{"compound": "V_O complex with 2 N replacing 2 neighboring O, near the a-Al2O3/a-SiO2 interface", "system": "d_int = 0.6 Å (in a-Al2O3, from interface #1)", "method": "hybrid DFT (HSE06)", "remark": "one site in one model", "net spin moment (charge state -2) [μB]": 0.00}
{"compound": "a regular N atom (as a self-trapping site) near the interface of SiO2 on Si3N4", "system": "6.2 Å into the amorphous Si3N4 from interface 2, at a site bonded to 3 Si", "method": "hybrid DFT (HSE06)", "remark": "one site in one model", "net spin moment (charge state 0) [μB]": 0.00}
{"compound": "carbon at an interstitial site near the interface of nitrided SiO2 with the polar basal faces of 4H-SiC", "system": "5.6 Å into the amorphous SiO2 from interface 2, the C face, (000-1), of 4H-SiC against nitrided SiO2, bonded to 2 O + 1 Si at charge +2, bonded to 1 O + 2 Si at charge -2", "method": "hybrid DFT (HSE06)", "remark": "one site in one model; its rebonding leaves an atom further out short of a bond; involves a charge that breaks a bond of the interface's own", "net spin moment (charge state -2) [μB]": 0.00, "length of the C atom's shortest bond, to O (charge state -2) [Å]": 1.224, "intrinsic atomic orbital (IAO) charge of the C atom (charge state -2) [e]": -0.18}
{"compound": "Si dangling bond (backed by three Si) with added O near the nitrided SiO2/Si(001) interface", "system": "at a depth of 1.4 Å in the Si from interface 1", "method": "hybrid DFT (HSE06)", "remark": "one site in one model; the passivant also bonds to other atoms; the defect moves or rebonds away from this site", "net spin moment (charge state +1) [μB]": 0.00, "length of the O atom's shortest bond, to Si (charge state +1) [Å]": 1.602, "intrinsic atomic orbital (IAO) charge of the O atom (charge state +1) [e]": -0.85}
{"compound": "one S atom on free-standing graphene with a single C vacancy whose 3 rim atoms are replaced by N", "system": "translocation transition state", "method": "HSE06-D3(BJ) on r2SCAN+rVV10 geometries", "remark": "bonds of the sheet break open", "net spin moment [μB]": 1}
{"compound": "Ga vacancy near the pseudomorphic Al0.25Ga0.75N/GaN(0001) interface", "system": "1.6 Å deep in GaN from interface 2, the N-polar (000-1) face of GaN in contact with Al0.25Ga0.75N, 4-fold N coordinated", "method": "hybrid DFT (HSE06)", "remark": "one site in one model; the defect moves or rebonds away from this site", "net spin moment (charge state +2) [μB]": 1, "shortest distance across the vacancy, N-N (charge state +2) [Å]": 1.42, "largest Hirshfeld spin of one atom, on N (charge state +2) [μB]": 0.42}
{"compound": "vacancy on the P site near the interface of Al2O3 and In-terminated InP (001)", "system": "InP side of interface 1 (upper cation-terminated (001) face, against Al2O3), 8.0 Å deep, coordinated by 4 In", "method": "hybrid DFT (HSE06)", "remark": "one site in one model", "net spin moment (charge state 0) [μB]": 1, "shortest distance across the vacancy, In-In (charge state 0) [Å]": 3.20, "largest Hirshfeld spin of one atom, on In (charge state 0) [μB]": 0.29}
{"compound": "O vacancy near the interface of Al2O3/SiO2 on the Si(001) substrate", "system": "interface no. 4, lower (001) face of Si/amorphous SiO2, 0.9 Å from the interface into the SiO2, site coordinated by 2 Si", "method": "hybrid DFT (HSE06)", "remark": "one site in one model", "net spin moment (charge state 0) [μB]": 0.00, "shortest distance across the vacancy, Si-Si (charge state 0) [Å]": 2.46}
{"compound": "missing O atom near the interface of a SiO2 film on GaN(1-100)", "system": "at a depth of 4.5 Å in amorphous SiO2 from interface 1, 2-fold coordinated by Si", "method": "hybrid DFT (HSE06)", "remark": "one site in one model", "net spin moment (charge state +1) [μB]": 1, "shortest distance across the vacancy, Si-Si (charge state +1) [Å]": 2.90, "largest Hirshfeld spin of one atom, on Si (charge state +1) [μB]": 0.32}
{"compound": "N_i point defect near the interface of a-Al2O3 on a-InGa3Zn2O8", "system": "0.7 Å into the amorphous InGa3Zn2O8 from interface 2, bonded to 1 In + 2 O at charge +3, bonded to 1 Ga + 1 O + 2 Zn at charge -1", "method": "hybrid DFT (HSE06)", "remark": "one site in one model", "net spin moment (charge state +3) [μB]": 0.00, "length of the N atom's shortest bond, to O (charge state +3) [Å]": 1.177, "intrinsic atomic orbital (IAO) charge of the N atom (charge state +3) [e]": 0.36}
{"compound": "oxygen interstitial near the interface between orthorhombic Hf0.5Zr0.5O2(100) and amorphous SiO2", "system": "0.1 Å into the orthorhombic Hf0.5Zr0.5O2 from interface 1, bonded to 2 Hf + 1 Zr at charge +1, bonded to 1 Hf + 1 Si + 1 Zr at charge -2", "method": "hybrid DFT (HSE06)", "remark": "one site in one model; the defect moves or rebonds away from this site", "net spin moment (charge state +1) [μB]": 1, "length of the O atom's shortest bond, to Hf (charge state +1) [Å]": 2.025, "intrinsic atomic orbital (IAO) charge of the O atom (charge state +1) [e]": -0.81, "largest Hirshfeld spin of one atom, on O (charge state +1) [μB]": 0.62}
{"compound": "an In vacancy near the interface of HfO2 on In-terminated InAs(001)", "system": "0.2 Å into the InAs from interface 2, the lower cation-terminated (001) face of InAs against HfO2, at a site bonded to 2 As + 3 O", "method": "hybrid DFT (HSE06)", "remark": "one site in one model; the defect moves or rebonds away from this site", "net spin moment (charge state -2) [μB]": 1, "shortest distance across the vacancy, O-O (charge state -2) [Å]": 2.54, "largest Hirshfeld spin of one atom, on As (charge state -2) [μB]": 0.20}